{"formula": "ordered WSi0.5Ge1.5", "sg": "Amm2, No. 38", "xc": "DFT (r2SCAN)", "lattice constant a [Å]": 4.662, "b lattice parameter [Å]": 4.662, "c-axis length [Å]": 8.085, "ρ [g/cm3]": 11.60, "mean nearest-neighbour distance [Å]": 2.642, "average nearest-neighbor distance around W (CN = 10) [Å]": 2.687}
{"formula": "In2SeS", "case": "sheet, two layers, turned 180°, S over Se", "xc": "r2SCAN+D3(BJ)", "lattice constant a [Å]": 3.936, "mean nearest-neighbour distance [Å]": 2.583, "geometric thickness (center to center of the outermost atoms) [Å]": 14.29, "distance between the centres of the two layers [Å]": 9.050}
{"formula": "KBiSTe", "sg": "P21/m", "xc": "DFT (PBEsol)", "lattice constant a [Å]": 7.484, "b lattice parameter [Å]": 4.305, "c-axis length [Å]": 8.088, "ρ [g/cm3]": 5.466, "mean nearest-neighbour distance [Å]": 2.976, "angle between the a and c axes of the conventional cell [degrees]": 108.1}
{"formula": "GePoTe", "sg": "P2_1/m, No. 11", "xc": "rev-vdW-DF2", "lattice constant a [Å]": 6.128, "b lattice parameter [Å]": 4.126, "c-axis length [Å]": 7.224, "ρ [g/cm3]": 7.545, "mean nearest-neighbour distance [Å]": 2.825, "angle between the a and c axes of the conventional cell [degrees]": 99.56}